Compound & Symmetry & Theory & Remark & Result \\
\hline
SrAgAl3 & Cmcm & DFT (r2SCAN) & metallic, and in good metals electrons carry most of the heat & K/μ 3.06; longitudinal sound velocity 4.65 km s⁻¹; speed of sound (transverse waves) 2.22 km s⁻¹; average acoustic velocity 2.50 km s⁻¹; Debye characteristic temperature 266 K; κph,min 0.65 W/(m·K) \\
tetragonal Sr2IrPt3Sn4 & P-4m2 & DFT (r2SCAN) & - & N(EF) 0.50 per eV per atom \\
monoclinic LiSrB3S6 & Cc & r2SCAN shifted to the HSE06 gap & - & photon energy at which the direct absorption coefficient reaches 1 μm⁻¹ 4.03 eV; calculated absorption onset energy minus bandgap 0.11 eV; photon energy at which the direct absorption coefficient reaches 10 μm⁻¹ 4.19 eV; linear absorption coefficient (direct transitions, 589 nm) 0.00 per μm; photovoltaic efficiency limit of a 0.5 μm film from direct optical transitions 0.0 % \\
AgVF6 & R-3m & r2SCAN + spin-orbit coupling & - & spin splitting of the valence band 0.00 meV; k-linear spin-splitting coefficient of the valence band 0.00 eV Å; conduction-band spin splitting Δc 0.00 meV; spin-splitting coefficient α for conduction electrons 0.00 eV Å \\
hexagonal SrScGa4 & P6/mmm & DFT (r2SCAN) & - & ⟨q_Bader⟩(Sr) 1.36 e; ⟨q_Bader⟩(Sc) 1.54 e; ⟨q_Bader⟩(Ga) -0.72 e \\
HgTiI3 & P-6c2 & hybrid DFT (HSE06) & - & calculated smallest direct gap 1.18 eV; calculated SOC-corrected band gap 1.07 eV \\
orthorhombic Na4Au2BiSb & Amm2 & r2SCAN+rVV10 & - & shortest Au–Sb distance 2.68 Å; shortest Au–Bi distance 2.76 Å; shortest Na–Sb distance 3.14 Å; shortest Na–Bi distance 3.15 Å \\
tetragonal Rh2PdPt & P4mm & DFT (r2SCAN) & - & bulk modulus 250 GPa \\